{"compound": "CsCdS3C3N3", "space_group": "P21/c", "method": "r2SCAN + SOC", "spin-orbit-induced spin splitting in the valence band [meV]": 0.00, "α (VB spin splitting) [eV Å]": 0.00, "energy separation of the spin-split conduction bands [meV]": 0.00, "k-linear conduction-band spin-splitting coefficient [eV Å]": 0.00}
{"compound": "CoSbS3", "space_group": "Pnma", "method": "r2SCAN + SOC", "spin-orbit-induced spin splitting in the valence band [meV]": 0.00, "α (VB spin splitting) [eV Å]": 0.00, "energy separation of the spin-split conduction bands [meV]": 0.00, "k-linear conduction-band spin-splitting coefficient [eV Å]": 0.00}
{"compound": "NbICl3", "space_group": "Immm", "method": "r2SCAN + SOC", "spin-orbit-induced spin splitting in the valence band [meV]": 0.00, "α (VB spin splitting) [eV Å]": 0.00, "energy separation of the spin-split conduction bands [meV]": 0.00, "k-linear conduction-band spin-splitting coefficient [eV Å]": 0.00}
{"compound": "CH8BLiN2O", "space_group": "C2/c", "method": "r2SCAN + SOC", "spin-orbit-induced spin splitting in the valence band [meV]": 0.00, "α (VB spin splitting) [eV Å]": 0.00, "energy separation of the spin-split conduction bands [meV]": 0.00, "k-linear conduction-band spin-splitting coefficient [eV Å]": 0.00}
{"compound": "AlMgRbSb2", "space_group": "C2/m", "method": "r2SCAN + SOC", "spin-orbit-induced spin splitting in the valence band [meV]": 0.00, "α (VB spin splitting) [eV Å]": 0.00, "energy separation of the spin-split conduction bands [meV]": 0.00, "k-linear conduction-band spin-splitting coefficient [eV Å]": 0.00}
{"compound": "AgSO3F", "space_group": "P21", "method": "r2SCAN + SOC", "spin-orbit-induced spin splitting in the valence band [meV]": 1, "energy separation of the spin-split conduction bands [meV]": 0.00}
{"compound": "FrRb2H3", "space_group": "P-3m1", "method": "r2SCAN + SOC", "spin-orbit-induced spin splitting in the valence band [meV]": 0.00, "α (VB spin splitting) [eV Å]": 0.00, "energy separation of the spin-split conduction bands [meV]": 0.00, "k-linear conduction-band spin-splitting coefficient [eV Å]": 0.00}
{"compound": "CsMgCl3·6H2O", "space_group": "C2/c", "method": "r2SCAN + SOC", "spin-orbit-induced spin splitting in the valence band [meV]": 0.00, "α (VB spin splitting) [eV Å]": 0.00, "energy separation of the spin-split conduction bands [meV]": 0.00, "k-linear conduction-band spin-splitting coefficient [eV Å]": 0.00}
{"compound": "C24H22Na2O12P4", "space_group": "P-1", "method": "r2SCAN + SOC", "spin-orbit-induced spin splitting in the valence band [meV]": 0.00, "α (VB spin splitting) [eV Å]": 0.00, "energy separation of the spin-split conduction bands [meV]": 0.00, "k-linear conduction-band spin-splitting coefficient [eV Å]": 0.00}
{"compound": "TiSe2O6", "space_group": "R3", "method": "r2SCAN + SOC", "spin-orbit-induced spin splitting in the valence band [meV]": 0.00, "energy separation of the spin-split conduction bands [meV]": 14, "k-linear conduction-band spin-splitting coefficient [eV Å]": 0.08}
{"compound": "MgH2F4", "space_group": "Fddd", "method": "r2SCAN + SOC", "spin-orbit-induced spin splitting in the valence band [meV]": 0.00, "α (VB spin splitting) [eV Å]": 0.00, "energy separation of the spin-split conduction bands [meV]": 0.00, "k-linear conduction-band spin-splitting coefficient [eV Å]": 0.00}
{"compound": "C9H13N3O", "space_group": "P-1", "method": "r2SCAN + SOC", "spin-orbit-induced spin splitting in the valence band [meV]": 0.00, "α (VB spin splitting) [eV Å]": 0.00, "energy separation of the spin-split conduction bands [meV]": 0.00, "k-linear conduction-band spin-splitting coefficient [eV Å]": 0.00}
{"compound": "PdHg2Rb2Cl8", "space_group": "C2/m", "method": "r2SCAN + SOC", "spin-orbit-induced spin splitting in the valence band [meV]": 0.00, "α (VB spin splitting) [eV Å]": 0.00, "energy separation of the spin-split conduction bands [meV]": 0.00, "k-linear conduction-band spin-splitting coefficient [eV Å]": 0.00}
{"compound": "S (sulphur)", "space_group": "C2221", "method": "r2SCAN + SOC", "spin-orbit-induced spin splitting in the valence band [meV]": 1, "energy separation of the spin-split conduction bands [meV]": 5}
{"compound": "CaB4O7", "space_group": "Pmn21", "method": "r2SCAN + SOC", "spin-orbit-induced spin splitting in the valence band [meV]": 0.00, "energy separation of the spin-split conduction bands [meV]": 0.00}
{"compound": "Nb3SeICl6", "space_group": "P3m1", "method": "r2SCAN + SOC", "spin-orbit-induced spin splitting in the valence band [meV]": 8, "α (VB spin splitting) [eV Å]": 0.09, "energy separation of the spin-split conduction bands [meV]": 0.00}